Relaxed structures from a DFT study of interstitial H in amorphous In-Ga-Mg oxide (In:Ga:Mg = 1:1:1)

They can include metastable forms and reference structures, such as a clean host or a free molecule. Learned potentials proposed many of the starting structures, and made any amorphous part.

A periodic cell (Ga22HIn22Mg22O88, charge +1), relaxed in r2SCAN:
155
Lattice="12.4633 0 0 0 12.4633 0 0 0 12.4633" pbc="T T T"
O 10.818 9.832 0.133
In 4.158 11.406 0.126
Mg 9.246 3.804 0.209
Ga 3.114 4.327 0.167
O 6.304 11.273 0.188
O 8.495 0.824 0.616
Ga 11.735 0.84 0.884
Mg 6.638 9.47 0.925
O 0.596 11.68 0.875
O 4.51 9.502 0.953
O 10.759 2.566 1.126
O 0.329 5.199 1.056
Mg 8.358 7.163 1.165
O 0.469 8.091 1.203
O 0.756 1.795 1.464
O 5.771 1.533 1.615
O 6.14 4.799 1.737
Mg 1.966 6.275 1.736
Mg 11.57 6.626 1.837
O 3.316 12.204 1.817
O 2.894 4.462 1.938
In 7.111 12.259 1.942
Mg 9.932 9.792 2.006
Ga 9.367 1.61 2.124
O 3.727 7.299 2.102
In 0.565 9.986 2.077
Ga 1.653 0.407 2.227
O 8.651 3.408 2.247
O 9.905 7.777 2.205
O 6.808 7.931 2.202
O 8.025 10.362 2.242
O 10.613 0.144 2.277
In 12.383 3.552 2.282
Ga 4.002 9.062 2.67
In 5.473 6.38 2.81
In 6.667 3.088 2.909
O 11.076 5.049 3.099
In 4.379 0.888 3.237
O 2.307 9.486 3.264
O 11.348 10.088 3.331
O 8.069 1.069 3.405
O 1.135 6.543 3.542
O 0.802 11.896 3.602
O 2.453 1.581 3.651
Mg 2.804 3.731 3.708
In 7.17 9.293 3.849
O 5.805 12.026 3.795
Ga 11.365 11.992 3.876
O 4.859 2.8 3.973
In 9.403 4.262 4.049
O 8.384 6.088 4.009
Ga 9.67 7.346 4.024
O 5.085 9.29 4.149
O 0.785 3.632 4.236
Ga 1.847 7.947 4.394
O 11.511 1.271 4.711
O 5.657 6.599 4.796
Mg 1.818 10.842 4.85
O 7.535 3.618 4.947
O 11.242 7.306 4.871
O 8.974 8.899 4.882
In 12.293 5.464 4.964
Mg 7.221 0.349 5.093
In 1.016 1.644 5.217
Mg 11.418 9.217 5.281
O 3.281 4.537 5.443
Mg 7.07 5.532 5.374
O 0.905 9.221 5.404
Mg 5.162 10.824 5.476
O 10.478 11.367 5.496
O 7.268 10.835 5.564
O 3.033 7.644 5.725
O 3.377 11.493 5.708
O 10.478 4.49 5.877
Mg 4.944 7.982 5.919
In 4.336 2.85 6.035
Ga 8.993 10.43 6
Mg 10.353 0.866 6.191
O 5.745 1.191 6.447
O 8.459 0.933 6.611
O 2.436 2.092 6.713
O 0.896 12.147 6.716
In 7.396 2.744 6.896
In 3.088 5.888 6.943
O 0.734 6.018 6.887
O 7.89 5.82 7.068
O 5.293 9.551 7.073
O 5.631 3.897 7.299
O 11.565 8.937 7.32
Ga 9.516 5.032 7.351
In 1.125 8.499 7.359
Ga 2.634 11.727 7.356
O 5.172 6.873 7.861
O 9.014 10.361 7.856
O 10.899 0.958 8.038
Mg 6.902 10.097 8.036
Ga 5.64 0.634 8.246
O 8.899 3.488 8.244
O 2.619 7.5 8.34
Ga 12.357 12.344 8.339
Ga 12.306 5.43 8.398
O 2.186 10.159 8.391
Mg 8.859 0.068 8.534
Ga 6.703 6.055 8.458
O 3.932 12.417 8.486
In 1.679 2.705 8.55
O 10.531 5.942 8.573
O 12.301 3.583 8.663
Mg 4.459 8.616 8.686
Ga 10.622 9.648 8.672
O 2.991 4.733 8.794
O 6.905 11.916 8.766
Mg 10.56 2.627 9.222
O 1.275 0.685 9.299
O 6.144 2.061 9.326
In 4.753 3.679 9.354
O 11.589 11.054 9.409
O 7.848 7.067 9.602
O 6.487 4.784 9.819
Mg 7.796 3.055 9.906
O 6.168 9.471 9.854
O 9.034 1.476 10.015
O 3.178 2.317 9.951
O 0.507 6.073 10.008
Ga 3.093 0.462 10.088
In 2.537 6.451 10.117
O 10.157 8.619 10.136
Ga 2.222 9.785 10.232
In 9.665 6.344 10.525
O 3.466 8.477 10.616
Mg 6.639 11.315 10.662
Ga 6.86 8.051 10.777
O 8.678 11.284 10.835
O 10.405 4.125 10.94
H 2.097 3.021 11.005
O 0.624 9.389 11.021
O 4.808 0.377 11.148
O 2.641 11.38 11.09
Ga 9.389 9.705 11.404
Mg 12.241 11.193 11.396
Ga 9.35 0.452 11.49
In 12.277 4.828 11.558
O 11.172 0.36 11.689
O 1.661 3.626 11.655
O 4.671 3.788 11.761
O 7.463 3.169 11.856
O 5.767 7.076 11.88
In 5.793 1.962 12.029
O 11.109 6.765 12.047
Ga 12 8.351 12.036
In 6.465 5.085 12.056
O 2.874 6.148 12.145
O 8.025 8.687 12.161
O 8.506 5.717 12.33
Mg 4.032 7.76 12.449

A periodic cell (Ga22HIn22Mg22O88, charge +1), relaxed in HSE06:
155
Lattice="12.4633 0 0 0 12.4633 0 0 0 12.4633" pbc="T T T"
O 10.793 9.832 0.116
In 4.171 11.411 0.136
Mg 9.256 3.826 0.186
Ga 3.104 4.323 0.151
O 6.301 11.273 0.195
O 8.508 0.827 0.621
Ga 11.737 0.865 0.885
O 4.506 9.496 0.946
Mg 6.651 9.47 0.918
O 0.593 11.703 0.876
O 10.763 2.591 1.12
O 0.296 5.285 1.106
Mg 8.424 7.181 1.118
O 0.448 8.148 1.268
O 0.75 1.811 1.488
O 5.786 1.544 1.615
O 6.141 4.799 1.736
Mg 2.012 6.248 1.735
O 3.317 12.243 1.794
O 2.866 4.43 1.923
In 7.123 12.27 1.932
Mg 9.943 9.781 1.998
Ga 9.369 1.631 2.115
O 3.763 7.279 2.099
In 0.584 10.043 2.1
Ga 1.658 0.427 2.234
O 9.929 7.774 2.215
O 6.867 7.94 2.195
O 8.041 10.379 2.229
O 10.638 0.2 2.305
O 8.655 3.418 2.256
In 12.401 3.584 2.26
Mg 11.763 6.731 2.256
Ga 4.006 9.044 2.662
In 5.54 6.406 2.797
In 6.671 3.096 2.903
In 4.392 0.899 3.214
O 11.1 4.998 3.17
O 2.318 9.473 3.267
O 11.348 10.11 3.322
O 8.062 1.079 3.39
O 1.108 6.562 3.512
O 0.817 11.873 3.589
O 2.466 1.562 3.67
Mg 2.818 3.726 3.701
In 7.18 9.332 3.827
O 5.798 12.03 3.773
Ga 11.377 12.006 3.886
O 4.868 2.792 3.969
O 8.38 6.073 4.038
Ga 9.62 7.358 4.022
In 9.392 4.261 4.058
O 5.108 9.282 4.124
O 0.806 3.632 4.226
Ga 1.851 7.941 4.391
O 11.281 7.307 4.703
O 11.555 1.25 4.771
O 5.675 6.591 4.779
O 7.535 3.607 4.947
O 8.961 8.897 4.889
Mg 1.823 10.839 4.864
In 12.28 5.414 5.001
Mg 7.213 0.356 5.073
In 1.037 1.685 5.226
Mg 11.423 9.201 5.247
O 3.288 4.528 5.438
Mg 7.056 5.511 5.387
O 0.913 9.208 5.411
Mg 5.166 10.804 5.466
O 7.272 10.844 5.513
O 10.47 11.367 5.483
O 3.053 7.604 5.684
O 3.381 11.445 5.738
O 10.454 4.5 5.885
Mg 4.956 7.956 5.911
In 4.339 2.851 6.027
Ga 8.983 10.444 5.985
Mg 10.36 0.842 6.213
O 5.741 1.188 6.442
O 8.457 0.933 6.599
O 2.436 2.112 6.718
O 0.913 12.127 6.755
In 7.389 2.731 6.886
In 3.05 5.879 6.925
O 0.713 5.96 6.868
O 7.873 5.808 7.077
O 5.316 9.53 7.061
O 5.633 3.875 7.288
O 11.543 8.925 7.291
Ga 9.492 5.016 7.359
In 1.103 8.547 7.381
Ga 2.641 11.701 7.379
O 8.998 10.379 7.831
O 5.153 6.867 7.853
O 10.884 0.924 8.062
Mg 6.895 10.087 8.061
Ga 5.634 0.63 8.237
O 8.88 3.471 8.238
O 2.57 7.487 8.305
Ga 12.3 5.377 8.393
O 2.198 10.139 8.421
Ga 12.363 12.337 8.361
Mg 8.841 0.082 8.532
Ga 6.674 6.043 8.455
O 3.925 12.428 8.494
In 1.673 2.678 8.562
O 12.292 3.53 8.598
O 10.532 5.915 8.559
Ga 10.6 9.659 8.639
Mg 4.435 8.602 8.659
O 3.014 4.742 8.782
O 6.894 11.912 8.768
Mg 10.553 2.623 9.227
O 1.275 0.678 9.326
O 6.131 2.057 9.309
In 4.745 3.665 9.344
O 11.611 11.018 9.401
O 7.816 7.048 9.597
O 6.458 4.774 9.815
Mg 7.775 3.048 9.9
O 6.162 9.471 9.864
O 9.027 1.482 10.019
O 3.161 2.327 9.961
O 0.54 5.997 9.98
Ga 3.102 0.468 10.105
In 2.538 6.438 10.094
O 10.061 8.646 10.064
Ga 2.219 9.774 10.267
In 9.651 6.362 10.477
O 3.451 8.438 10.59
Mg 6.643 11.313 10.667
Ga 6.854 8.047 10.774
O 8.67 11.3 10.841
O 10.422 4.139 10.938
H 2.003 3.028 11.047
O 0.633 9.391 11.081
O 2.692 11.363 11.09
O 4.802 0.407 11.179
Ga 9.378 9.71 11.375
Mg 12.207 11.175 11.412
Ga 9.348 0.459 11.49
In 12.241 4.921 11.61
O 11.165 0.355 11.702
O 1.61 3.646 11.695
O 7.453 3.173 11.85
O 4.667 3.794 11.768
O 11.116 6.807 11.899
O 5.77 7.07 11.877
In 5.778 1.988 12.044
In 6.471 5.088 12.052
O 2.868 6.144 12.133
Ga 12.001 8.357 12.112
O 8.023 8.694 12.145
O 8.503 5.726 12.299
Mg 4.038 7.747 12.433

A periodic cell (Ga22HIn22Mg22O88, charge +1), relaxed in r2SCAN:
155
Lattice="12.4633 0 0 0 12.4633 0 0 0 12.4633" pbc="T T T"
Ga 2.974 4.183 0.007
Mg 4.005 7.702 0.011
O 10.751 9.869 0.121
Mg 9.266 3.897 0.215
O 6.293 11.238 0.208
In 4.214 11.446 0.179
O 8.394 0.874 0.604
O 0.59 11.743 0.815
Ga 11.712 0.877 0.851
Mg 6.603 9.428 0.927
O 4.472 9.481 0.967
O 10.712 2.595 1.104
O 0.261 5.334 1.106
Mg 8.428 7.218 1.101
O 0.415 8.172 1.299
O 0.727 1.844 1.41
O 6.074 4.696 1.713
Mg 2.027 6.162 1.716
O 5.751 1.455 1.789
O 2.758 4.279 1.806
O 3.312 12.241 1.819
Mg 9.939 9.789 2.006
In 7.116 12.22 1.991
Ga 9.338 1.634 2.111
O 3.757 7.221 2.095
In 0.598 10.083 2.08
O 10.594 0.171 2.244
Ga 1.641 0.468 2.18
In 12.376 3.606 2.211
O 9.907 7.785 2.228
O 6.857 7.903 2.204
O 8.032 10.335 2.237
O 8.594 3.407 2.267
Mg 11.761 6.763 2.295
Ga 3.982 8.99 2.677
In 5.555 6.345 2.792
In 6.631 3.044 3.011
O 11.053 4.999 3.147
O 2.309 9.467 3.284
O 11.343 10.112 3.324
O 8.104 1.04 3.435
In 4.282 0.717 3.485
O 1.116 6.542 3.504
O 0.789 11.88 3.53
O 2.382 1.594 3.611
Mg 2.825 3.663 3.624
O 5.86 11.933 3.779
Ga 11.349 12.008 3.847
In 7.175 9.297 3.851
O 4.782 2.744 3.977
Ga 9.59 7.33 4.024
In 9.367 4.239 4.068
O 8.331 6.056 4.082
O 5.094 9.213 4.141
O 0.778 3.668 4.179
Ga 1.819 7.937 4.405
O 11.488 1.285 4.697
O 11.282 7.305 4.651
O 5.594 6.487 4.789
O 8.977 8.887 4.907
Mg 1.77 10.873 4.873
O 7.513 3.565 4.983
In 12.261 5.417 4.988
Mg 7.227 0.32 5.101
In 0.95 1.811 5.175
Mg 11.418 9.187 5.233
O 3.456 11.754 5.301
O 3.143 4.484 5.432
Mg 6.995 5.453 5.447
O 0.912 9.228 5.433
Mg 5.153 10.758 5.436
O 10.457 11.391 5.473
O 7.257 10.798 5.595
O 3.026 7.585 5.688
O 10.45 4.49 5.885
Mg 4.926 7.891 5.933
In 4.348 2.93 6.021
Ga 8.998 10.432 6.005
Mg 10.308 0.868 6.166
O 5.702 1.17 6.342
O 8.426 0.909 6.63
O 2.545 1.907 6.611
O 0.971 12.109 6.641
Ga 2.79 0.077 6.826
In 2.919 5.845 6.921
O 0.687 5.882 6.857
In 7.37 2.715 6.968
O 5.222 9.539 7.023
O 7.873 5.854 7.086
O 5.645 4.007 7.216
O 11.523 8.925 7.272
Ga 9.488 5.049 7.351
In 1.124 8.7 7.462
O 5.138 6.908 7.878
O 8.995 10.379 7.851
O 10.897 0.908 7.995
Mg 6.844 10.065 8.004
Ga 5.664 0.587 8.123
O 8.927 3.494 8.232
O 3.954 12.28 8.243
Ga 12.379 12.316 8.249
O 2.545 7.436 8.297
Ga 12.273 5.384 8.399
Mg 8.841 0.041 8.533
O 10.521 5.972 8.537
Ga 6.657 6.078 8.455
Mg 4.324 8.664 8.64
Ga 10.595 9.654 8.633
O 2.18 10.12 8.583
O 12.3 3.538 8.692
O 6.878 11.88 8.735
O 3.007 4.632 8.882
O 6.294 2.097 9
Mg 10.568 2.596 9.181
O 1.14 0.747 9.346
In 4.812 3.607 9.309
O 11.644 11.02 9.349
In 1.634 2.916 9.471
O 7.793 7.087 9.598
Ga 2.841 0.167 9.703
O 6.479 4.775 9.806
O 6.111 9.503 9.847
O 3.479 1.934 9.854
Mg 7.838 3.081 9.892
O 9.029 1.483 9.989
O 0.507 6.087 9.957
In 2.535 6.421 10.115
O 10.071 8.664 10.079
Ga 2.207 9.705 10.357
In 9.629 6.375 10.473
H 4.65 1.1 10.626
O 3.438 8.373 10.651
Mg 6.642 11.341 10.655
Ga 6.804 8.084 10.758
O 8.656 11.323 10.819
O 10.371 4.2 10.938
O 2.909 11.35 11.02
O 5.228 0.518 11.19
O 0.631 9.461 11.211
O 1.506 3.666 11.428
Ga 9.343 9.725 11.373
Mg 12.124 11.191 11.39
Ga 9.293 0.494 11.492
In 12.228 4.962 11.596
O 11.111 0.383 11.674
O 4.654 3.707 11.719
O 7.528 3.25 11.827
O 11.073 6.836 11.926
O 5.755 7.1 11.898
In 6.44 5.126 12.032
O 2.869 6.067 12.143
O 7.988 8.713 12.136
Ga 11.962 8.377 12.152
O 8.469 5.762 12.312
In 5.958 2.104 12.361

A periodic cell (Ga22HIn22Mg22O88, charge +1), relaxed in HSE06:
155
Lattice="12.4633 0 0 0 12.4633 0 0 0 12.4633" pbc="T T T"
Ga 2.976 4.202 0.009
Mg 4.012 7.688 0
O 10.745 9.87 0.12
Mg 9.261 3.901 0.215
O 6.286 11.246 0.217
In 4.221 11.448 0.183
O 8.417 0.865 0.613
O 0.589 11.736 0.834
Ga 11.705 0.88 0.866
Mg 6.606 9.439 0.927
O 4.463 9.481 0.954
O 10.708 2.602 1.113
O 0.257 5.338 1.106
Mg 8.422 7.228 1.103
O 0.4 8.189 1.302
O 0.712 1.842 1.428
O 6.087 4.714 1.725
Mg 2.026 6.162 1.724
O 5.773 1.473 1.782
O 2.77 4.299 1.805
O 3.319 12.269 1.797
Mg 9.94 9.785 2.013
In 7.123 12.232 1.988
Ga 9.335 1.636 2.115
O 3.764 7.22 2.088
In 0.593 10.084 2.092
Ga 1.641 0.464 2.173
In 12.362 3.615 2.197
O 9.907 7.786 2.228
O 6.857 7.915 2.201
O 8.033 10.346 2.235
O 10.61 0.196 2.275
O 8.594 3.404 2.281
Mg 11.764 6.768 2.29
Ga 3.981 8.988 2.664
In 5.562 6.36 2.79
In 6.63 3.057 3.009
O 11.046 5.007 3.146
O 2.307 9.454 3.278
O 11.348 10.115 3.329
O 8.101 1.041 3.432
In 4.289 0.725 3.461
O 1.1 6.554 3.502
O 0.802 11.874 3.533
O 2.392 1.595 3.593
Mg 2.826 3.664 3.607
In 7.168 9.313 3.837
O 5.854 11.945 3.761
Ga 11.363 12.007 3.862
O 4.788 2.735 3.968
Ga 9.594 7.349 4.025
O 0.767 3.676 4.149
In 9.352 4.262 4.058
O 8.341 6.073 4.084
O 5.098 9.222 4.116
Ga 1.828 7.931 4.406
O 11.526 1.26 4.747
O 11.273 7.313 4.672
O 5.615 6.5 4.778
O 8.948 8.888 4.898
Mg 1.785 10.863 4.866
O 7.504 3.582 4.979
In 12.234 5.413 4.97
Mg 7.222 0.323 5.093
In 0.969 1.841 5.141
Mg 11.442 9.188 5.249
O 3.458 11.742 5.3
O 3.138 4.461 5.422
Mg 7.01 5.473 5.44
O 0.938 9.22 5.448
Mg 5.152 10.751 5.422
O 10.446 11.381 5.468
O 7.254 10.806 5.569
O 3.042 7.539 5.663
O 10.423 4.495 5.871
In 4.343 2.916 6.001
Mg 4.929 7.867 5.952
Ga 8.985 10.428 5.995
Mg 10.309 0.845 6.175
O 5.708 1.171 6.338
O 8.424 0.919 6.624
O 2.54 1.883 6.561
O 0.991 12.044 6.696
Ga 2.788 0.064 6.818
O 0.659 5.777 6.84
In 2.845 5.818 6.892
In 7.36 2.719 6.953
O 5.221 9.539 7.013
O 7.86 5.839 7.098
O 5.618 3.97 7.215
O 11.547 8.944 7.289
Ga 9.476 5.037 7.35
In 1.135 8.761 7.486
O 8.993 10.38 7.839
O 5.155 6.936 7.903
O 10.894 0.889 7.999
Mg 6.823 10.062 8.022
Ga 5.668 0.589 8.113
O 8.914 3.479 8.221
O 3.95 12.312 8.24
O 2.497 7.404 8.262
Ga 12.388 12.321 8.265
Ga 12.261 5.343 8.403
Mg 8.822 0.051 8.522
O 10.514 5.938 8.545
Ga 6.659 6.092 8.473
Mg 4.278 8.672 8.614
Ga 10.591 9.669 8.634
O 2.28 10.07 8.605
O 12.295 3.505 8.725
O 6.872 11.879 8.736
O 3.001 4.625 8.884
O 6.289 2.095 8.994
Mg 10.556 2.573 9.158
In 4.811 3.609 9.285
O 1.152 0.748 9.361
O 11.665 11.013 9.354
In 1.628 2.918 9.517
O 7.801 7.069 9.627
Ga 2.856 0.183 9.711
O 6.463 4.77 9.803
O 3.478 1.951 9.865
Mg 7.825 3.07 9.887
O 0.518 6.048 9.946
O 6.126 9.511 9.862
O 9.032 1.481 9.992
In 2.532 6.415 10.094
O 10.058 8.679 10.07
Ga 2.231 9.707 10.388
In 9.635 6.365 10.483
H 4.666 1.108 10.631
O 3.432 8.347 10.639
Mg 6.65 11.342 10.661
Ga 6.806 8.085 10.762
O 8.655 11.327 10.832
O 10.374 4.229 10.965
O 2.933 11.357 11.021
O 5.235 0.537 11.204
O 0.644 9.474 11.218
Ga 9.339 9.726 11.373
Mg 12.122 11.193 11.399
Ga 9.299 0.493 11.495
O 1.499 3.667 11.455
In 12.231 4.975 11.599
O 11.112 0.378 11.692
O 4.654 3.724 11.735
O 7.52 3.25 11.825
O 11.093 6.853 11.896
O 5.761 7.092 11.894
In 6.45 5.129 12.032
O 2.857 6.073 12.124
O 7.985 8.72 12.138
Ga 11.963 8.395 12.155
O 8.467 5.767 12.326
In 5.933 2.133 12.364

A periodic cell (Ga22HIn22Mg22O88, charge +1), relaxed in r2SCAN:
155
Lattice="12.4633 0 0 0 12.4633 0 0 0 12.4633" pbc="T T T"
Ga 2.685 4.188 0.038
O 10.739 9.846 0.149
Mg 9.217 3.826 0.188
O 6.33 11.213 0.226
In 4.222 11.402 0.155
O 8.439 0.824 0.597
Ga 11.718 0.871 0.849
H 4.831 3.922 0.801
O 0.576 11.712 0.839
O 4.464 9.432 0.902
O 0.201 5.33 1.025
Mg 6.617 9.411 0.95
O 10.732 2.584 1.097
Mg 8.462 7.186 1.084
O 0.43 8.128 1.235
O 0.751 1.814 1.399
O 5.764 1.399 1.651
O 5.945 4.674 1.723
Mg 1.925 6.258 1.688
O 2.523 4.314 1.841
O 3.304 12.152 1.834
Mg 9.895 9.775 2.049
In 7.127 12.169 2.009
Ga 9.355 1.612 2.085
O 3.713 7.211 2.08
O 6.831 7.797 2.09
In 0.559 10.037 2.073
Ga 1.638 0.415 2.178
O 8.583 3.402 2.19
In 12.452 3.611 2.192
Mg 11.706 6.723 2.18
O 9.922 7.766 2.243
O 10.609 0.153 2.251
O 7.968 10.239 2.337
Ga 3.93 9.015 2.616
In 5.492 6.351 2.793
In 6.649 2.949 2.917
O 11.069 4.983 3.119
O 2.263 9.452 3.255
O 11.338 10.078 3.338
In 4.286 0.705 3.424
O 8.106 1.064 3.409
O 1.022 6.579 3.473
O 2.386 1.578 3.588
Mg 2.789 3.65 3.614
O 0.794 11.858 3.553
O 5.892 12.017 3.818
O 4.784 2.736 3.86
In 7.086 8.973 3.888
Ga 11.36 11.99 3.855
In 9.365 4.21 4.009
O 8.393 6.042 4.029
O 5.036 9.357 4.026
Ga 9.639 7.329 4.058
O 0.78 3.646 4.209
Ga 1.797 7.931 4.391
O 11.507 1.253 4.718
O 5.96 6.933 4.707
O 11.265 7.315 4.801
O 7.487 3.599 4.909
O 8.914 8.845 4.93
Mg 1.828 10.892 4.89
In 12.22 5.402 4.956
Mg 7.274 0.308 5.114
In 0.978 1.761 5.18
O 3.302 4.537 5.319
Mg 11.464 9.217 5.282
Mg 7.036 5.516 5.4
Mg 5.168 10.811 5.389
O 3.466 11.813 5.385
O 3.11 7.461 5.511
O 0.975 9.238 5.47
O 10.473 11.344 5.472
O 7.23 10.809 5.721
In 4.398 2.893 5.909
O 10.412 4.467 5.852
Mg 4.906 7.927 6.001
Ga 8.981 10.412 5.987
Mg 10.394 0.813 6.224
O 5.782 1.22 6.324
O 8.501 0.928 6.623
O 2.592 1.956 6.601
O 0.995 12.164 6.69
O 0.672 5.79 6.811
In 2.837 5.826 6.836
In 7.429 2.736 6.896
Ga 2.805 0.114 6.951
O 5.153 9.599 6.995
O 5.682 4.059 7.073
O 7.869 5.869 7.076
Ga 9.488 5.06 7.323
O 11.55 8.969 7.309
In 1.122 8.815 7.526
O 9.051 10.429 7.849
O 5.155 6.973 7.865
Mg 6.818 10.129 7.909
Ga 5.733 0.624 8.111
O 10.982 0.937 8.057
O 8.916 3.521 8.227
O 2.517 7.445 8.196
O 4.012 12.455 8.334
Ga 12.262 5.401 8.375
Ga 6.654 6.128 8.441
Ga 0.049 12.416 8.36
Mg 8.851 0.04 8.535
O 10.512 5.994 8.507
Mg 4.264 8.761 8.622
O 2.366 10.1 8.562
O 12.271 3.57 8.713
Ga 10.633 9.74 8.656
O 6.917 11.901 8.73
O 2.968 4.714 8.783
O 6.33 2.163 8.933
In 4.806 3.666 9.014
Mg 10.551 2.62 9.191
O 1.418 0.796 9.336
In 1.636 2.94 9.406
O 11.77 11.05 9.37
O 7.785 7.079 9.614
O 6.362 4.802 9.799
O 6.095 9.51 9.8
Mg 7.826 3.084 9.875
O 0.471 6.124 9.939
Ga 3.251 0.425 9.996
O 9.022 1.488 9.998
O 3.541 2.292 9.996
In 2.505 6.477 10.05
O 10.11 8.698 10.076
In 9.614 6.4 10.433
Ga 2.221 9.797 10.358
O 3.4 8.389 10.63
Mg 6.607 11.322 10.633
Ga 6.768 8.103 10.736
O 8.658 11.31 10.801
O 10.278 4.181 10.888
O 5.025 0.286 11.035
O 2.769 11.42 11.1
O 0.627 9.435 11.161
O 1.349 3.624 11.395
Ga 9.342 9.721 11.382
Mg 12.2 11.202 11.409
Ga 9.319 0.463 11.479
In 12.132 4.956 11.529
O 11.14 0.372 11.662
O 7.358 3.188 11.801
O 5.711 7.054 11.816
O 11.004 6.843 11.929
In 6.469 5.129 11.996
In 5.831 1.847 12.105
O 2.814 6.039 12.091
Ga 11.945 8.375 12.099
O 7.979 8.686 12.113
O 4.521 3.625 12.346
O 8.46 5.705 12.316
Mg 3.98 7.673 12.427

A periodic cell (Ga22HIn22Mg22O88, charge +1), relaxed in HSE06:
155
Lattice="12.4633 0 0 0 12.4633 0 0 0 12.4633" pbc="T T T"
Ga 2.695 4.203 0.043
O 10.728 9.845 0.146
Mg 9.22 3.833 0.19
O 6.32 11.219 0.237
In 4.227 11.405 0.153
O 8.45 0.819 0.605
H 4.843 3.937 0.801
Ga 11.71 0.874 0.865
O 4.455 9.432 0.884
Mg 6.62 9.42 0.947
O 0.573 11.709 0.854
O 0.199 5.334 1.033
O 10.725 2.591 1.106
Mg 8.461 7.198 1.081
O 0.415 8.146 1.247
O 0.732 1.815 1.423
O 5.782 1.416 1.651
O 5.954 4.686 1.725
Mg 1.93 6.252 1.703
O 2.541 4.331 1.842
O 3.312 12.19 1.806
In 7.129 12.175 2.009
Ga 9.346 1.616 2.088
O 3.723 7.208 2.072
O 6.834 7.807 2.088
Mg 9.896 9.774 2.051
In 0.559 10.041 2.084
Ga 1.638 0.417 2.175
O 8.582 3.403 2.204
In 12.428 3.618 2.185
Mg 11.715 6.734 2.194
O 9.921 7.77 2.242
O 10.618 0.18 2.28
O 7.97 10.249 2.332
Ga 3.933 9.01 2.597
In 5.501 6.36 2.781
In 6.649 2.96 2.919
O 11.06 4.994 3.121
O 2.269 9.441 3.245
O 11.342 10.085 3.337
In 4.297 0.72 3.395
O 8.093 1.069 3.405
O 1.02 6.587 3.48
O 2.396 1.575 3.582
Mg 2.779 3.652 3.606
O 0.805 11.85 3.551
O 5.883 12.025 3.806
O 4.791 2.734 3.857
In 7.082 8.984 3.87
Ga 11.373 11.992 3.866
In 9.35 4.239 4.002
O 8.394 6.064 4.033
O 5.049 9.364 3.991
Ga 9.639 7.349 4.057
O 0.762 3.648 4.183
Ga 1.815 7.929 4.392
O 5.946 6.922 4.695
O 11.543 1.228 4.762
O 11.262 7.327 4.801
O 7.484 3.617 4.908
In 12.201 5.403 4.946
O 8.884 8.849 4.923
Mg 1.839 10.885 4.881
Mg 7.262 0.31 5.111
In 0.994 1.786 5.161
O 3.268 4.505 5.328
Mg 11.487 9.221 5.291
Mg 7.045 5.535 5.395
Mg 5.165 10.796 5.375
O 3.468 11.79 5.387
O 3.119 7.428 5.505
O 0.997 9.232 5.471
O 10.461 11.336 5.462
O 7.224 10.82 5.72
O 10.391 4.483 5.837
In 4.39 2.882 5.895
Mg 4.909 7.893 6.022
Ga 8.97 10.414 5.981
Mg 10.394 0.793 6.234
O 5.783 1.223 6.321
O 8.498 0.94 6.617
O 2.59 1.928 6.561
O 1.011 12.119 6.737
O 0.647 5.724 6.8
In 2.788 5.801 6.821
Ga 2.808 0.098 6.94
In 7.417 2.74 6.884
O 5.155 9.583 6.983
O 5.657 4.03 7.071
O 7.857 5.856 7.085
Ga 9.477 5.051 7.322
O 11.577 8.991 7.316
In 1.141 8.849 7.527
O 9.058 10.437 7.839
O 5.171 6.984 7.89
Mg 6.801 10.135 7.907
Ga 5.733 0.627 8.103
O 10.983 0.926 8.06
O 8.906 3.51 8.217
O 2.485 7.421 8.171
O 4.009 0.011 8.33
Ga 12.255 5.369 8.378
Ga 0.058 12.419 8.376
Mg 8.836 0.047 8.524
O 10.509 5.966 8.512
Ga 6.657 6.126 8.457
Mg 4.259 8.752 8.613
O 2.402 10.068 8.581
O 12.273 3.544 8.732
Ga 10.637 9.754 8.653
O 6.909 11.901 8.729
O 2.965 4.707 8.778
O 6.326 2.164 8.92
In 4.801 3.664 9.005
Mg 10.545 2.604 9.172
O 1.416 0.805 9.365
In 1.628 2.94 9.45
O 11.775 11.053 9.381
O 7.792 7.051 9.642
O 6.345 4.794 9.799
O 6.107 9.509 9.804
Mg 7.816 3.067 9.866
O 0.483 6.086 9.931
Ga 3.255 0.43 9.995
O 9.028 1.485 10
O 3.541 2.298 9.989
In 2.504 6.468 10.029
O 10.094 8.714 10.061
In 9.627 6.39 10.436
Ga 2.233 9.788 10.375
O 3.395 8.364 10.618
Mg 6.607 11.325 10.636
Ga 6.774 8.102 10.737
O 8.649 11.315 10.815
O 10.29 4.207 10.91
O 5.029 0.307 11.052
O 2.801 11.411 11.093
O 0.636 9.446 11.177
O 1.349 3.628 11.421
Ga 9.336 9.723 11.375
Mg 12.194 11.204 11.417
Ga 9.319 0.462 11.482
In 12.141 4.968 11.538
O 11.135 0.366 11.684
O 7.352 3.188 11.792
O 5.721 7.046 11.813
O 11.025 6.858 11.898
In 6.489 5.133 11.989
In 5.819 1.865 12.116
O 2.812 6.04 12.07
Ga 11.945 8.391 12.112
O 7.976 8.693 12.112
O 8.465 5.709 12.331
O 4.527 3.632 12.357
Mg 3.987 7.659 12.412
